Calculated properties

When a pair made of C substituting for O and Ti substituting for Hf (C_O–Ti_Hf) in baddeleyite-type hafnium(IV) oxide (ground-state configuration in each charge state) is calculated with DD-r2SCAN (remark: not checked against measurements), the lowest of the three principal elastic dipole components, charge -2, Fermi level pinned to the VBM (positive = lattice dilation) is -3.2 eV, the middle eigenvalue of the elastic dipole tensor, charge state -2, E_F at the valence band maximum (positive for lattice expansion) is 3.5 eV and the most positive principal value of the elastic dipole tensor for charge state -2, Fermi level pinned at the VBM (positive for an expansive defect) is 9.8 eV.
We ran r2SCAN on O in an interstitial position (O_i) in 4H-carborundum (in the most stable geometry along its diffusion pathway) (remark: unreliable, as a carrier is only weakly bound; not checked against measurements) and found that its lowest of the three principal elastic dipole components, charge -2, Fermi level pinned to the VBM (positive = lattice dilation) is 10.8 eV, its middle eigenvalue of the elastic dipole tensor, charge state -2, E_F at the valence band maximum (positive for lattice expansion) is 10.8 eV and its most positive principal value of the elastic dipole tensor for charge state -2, Fermi level pinned at the VBM (positive for an expansive defect) is 21.9 eV.
We ran r2SCAN on a pair made of P substituting for Si and a N vacancy (P_Si–V_N) in β-trisilicon tetranitride (ground-state configuration in each charge state) (remark: the supercell may bias an open shell's anisotropy; not checked against measurements) and found that its lowest of the three principal elastic dipole components, charge -3, Fermi level pinned to the VBM (positive = lattice dilation) is 7.4 eV, its middle eigenvalue of the elastic dipole tensor, charge state -3, E_F at the valence band maximum (positive for lattice expansion) is 10.9 eV and its most positive principal value of the elastic dipole tensor for charge state -3, Fermi level pinned at the VBM (positive for an expansive defect) is 26.2 eV.
When Sn on Ga's site next to a vacancy of O in InGaZnO4 (P2/m) (with its cations ordered, in its lowest form at each charge) is calculated with r2SCAN (remark: not checked against measurements), the lowest of the three principal elastic dipole components, charge +1, Fermi level pinned to the VBM (positive = lattice dilation) is -0.1 eV, the middle eigenvalue of the elastic dipole tensor, charge state +1, E_F at the valence band maximum (positive for lattice expansion) is 0.6 eV and the most positive principal value of the elastic dipole tensor for charge state +1, Fermi level pinned at the VBM (positive for an expansive defect) is 10.2 eV.
When substitutional Li (Li_C) in cubic carbon (Fd-3m) (ground-state configuration in each charge state) is calculated with r2SCAN (remark: the spin is unsure), the P_min (q = 0), lowest principal value of the elastic dipole tensor P_ij (P > 0 for expansion) is 15.8 eV, the second-largest principal component of the elastic dipole tensor for charge state 0 (positive if the defect expands the lattice) is 16.4 eV and the largest eigenvalue of the defect force-dipole tensor at charge 0 (positive when the defect expands the lattice) is 17.0 eV.
When Cd substituting for Si (Cd_Si) in α-quartz silicon(IV) oxide (ground-state configuration in each charge state) is calculated with DD-r2SCAN (remark: the supercell may bias an open shell's anisotropy; not checked against measurements), the lowest of the three principal elastic dipole components, charge -1, Fermi level pinned to the VBM (positive = lattice dilation) is 0.8 eV, the middle eigenvalue of the elastic dipole tensor, charge state -1, E_F at the valence band maximum (positive for lattice expansion) is 3.9 eV and the most positive principal value of the elastic dipole tensor for charge state -1, Fermi level pinned at the VBM (positive for an expansive defect) is 12.0 eV.
We ran r2SCAN on a pair made of Al substituting for Sn and F substituting for O (Al_Sn–F_O) in rutile tin(IV) oxide (P42/mnm) (ground-state configuration in each charge state) (remark: not checked against measurements) and found that its P_min (q = 0), lowest principal value of the elastic dipole tensor P_ij (P > 0 for expansion) is -15.8 eV, its second-largest principal component of the elastic dipole tensor for charge state 0 (positive if the defect expands the lattice) is -12.9 eV and its largest eigenvalue of the defect force-dipole tensor at charge 0 (positive when the defect expands the lattice) is -0.6 eV.
We ran r2SCAN on P substituting for S (P_S) in zinc blende ZnS (ground-state configuration in each charge state) (remark: not checked against measurements) and found that its P_min (q = 0), lowest principal value of the elastic dipole tensor P_ij (P > 0 for expansion) is -1.2 eV, its second-largest principal component of the elastic dipole tensor for charge state 0 (positive if the defect expands the lattice) is 1.7 eV and its largest eigenvalue of the defect force-dipole tensor at charge 0 (positive when the defect expands the lattice) is 1.7 eV.
We ran r2SCAN on a pair made of Nb substituting for Ni and a Ni vacancy (Nb_Ni–V_Ni) in MnP-type nickel monosilicide (Pnma) (in the most stable geometry along its diffusion pathway) (remark: a rival form or path lies close; not checked against measurements) and found that its minimum principal component of the elastic dipole tensor (positive = expansive) is 3.3 eV, its intermediate eigenvalue of the elastic dipole tensor (positive for lattice expansion) is 6.5 eV and its maximum eigenvalue of the elastic dipole tensor P_ij (positive = expansive) is 11.3 eV.
When Cd substituting for Al (Cd_Al) in alpha-aluminum(III) oxide (R-3c) (ground-state configuration in each charge state) is calculated with DD-r2SCAN (remark: the supercell may bias an open shell's anisotropy; not checked against measurements), the lowest of the three principal elastic dipole components, charge +1, Fermi level pinned to the VBM (positive = lattice dilation) is 15.9 eV, the middle eigenvalue of the elastic dipole tensor, charge state +1, E_F at the valence band maximum (positive for lattice expansion) is 15.9 eV and the most positive principal value of the elastic dipole tensor for charge state +1, Fermi level pinned at the VBM (positive for an expansive defect) is 21.3 eV.
We ran PBEsol on N in an interstitial position (N_i) in monoclinic hafnium zirconate (Pc) (alloy with ordered site occupancies, in the most stable geometry found along its diffusion pathway) (remark: a rival form or path lies close; not checked against measurements) and found that its lowest of the three principal elastic dipole components, charge +3, Fermi level pinned to the VBM (positive = lattice dilation) is 5.8 eV, its middle eigenvalue of the elastic dipole tensor, charge state +3, E_F at the valence band maximum (positive for lattice expansion) is 14.4 eV and its most positive principal value of the elastic dipole tensor for charge state +3, Fermi level pinned at the VBM (positive for an expansive defect) is 16.4 eV.
When K in an interstitial position (K_i) in monoclinic zirconium(IV) oxide (P21/c) (in the most stable geometry along its diffusion pathway) is calculated with HSE06 (remark: a rival form or path lies close; not checked against measurements), the lowest of the three principal elastic dipole components, charge +1, Fermi level pinned to the VBM (positive = lattice dilation) is 10.9 eV, the middle eigenvalue of the elastic dipole tensor, charge state +1, E_F at the valence band maximum (positive for lattice expansion) is 21.0 eV and the most positive principal value of the elastic dipole tensor for charge state +1, Fermi level pinned at the VBM (positive for an expansive defect) is 22.2 eV.
We ran HSE06 on a pair made of substitutional B and F in an interstitial position (B_Si–F_i) in diamond cubic elemental silicon (ground-state configuration in each charge state) and found that its P_min (q = 0), lowest principal value of the elastic dipole tensor P_ij (P > 0 for expansion) is -7.6 eV, its second-largest principal component of the elastic dipole tensor for charge state 0 (positive if the defect expands the lattice) is -7.1 eV and its largest eigenvalue of the defect force-dipole tensor at charge 0 (positive when the defect expands the lattice) is 5.5 eV.
We ran DD-r2SCAN on a pair made of H in an interstitial position and H in an interstitial position (H_i–H_i) in cubic magnesium monoxide (Fm-3m) (ground-state configuration in each charge state) (remark: not checked against measurements) and found that its P_min (q = 0), lowest principal value of the elastic dipole tensor P_ij (P > 0 for expansion) is 11.7 eV, its second-largest principal component of the elastic dipole tensor for charge state 0 (positive if the defect expands the lattice) is 11.7 eV and its largest eigenvalue of the defect force-dipole tensor at charge 0 (positive when the defect expands the lattice) is 19.5 eV.
We ran RPBE on a pair made of O substituting for C and a C vacancy (O_C–V_C) in cubic titanium(IV) carbide (in the most stable geometry along its diffusion pathway) (remark: a rival form or path lies close; not checked against measurements) and found that its minimum principal component of the elastic dipole tensor (positive = expansive) is 0.3 eV, its intermediate eigenvalue of the elastic dipole tensor (positive for lattice expansion) is 0.7 eV and its maximum eigenvalue of the elastic dipole tensor P_ij (positive = expansive) is 1.5 eV.
We ran r2SCAN on N substituting for O (N_O) in cuprite (red copper oxide) (ground-state configuration in each charge state) (remark: the supercell may bias an open shell's anisotropy; not checked against measurements) and found that its lowest of the three principal elastic dipole components, charge +1, Fermi level pinned to the VBM (positive = lattice dilation) is -2.0 eV, its middle eigenvalue of the elastic dipole tensor, charge state +1, E_F at the valence band maximum (positive for lattice expansion) is -1.8 eV and its most positive principal value of the elastic dipole tensor for charge state +1, Fermi level pinned at the VBM (positive for an expansive defect) is 0.5 eV.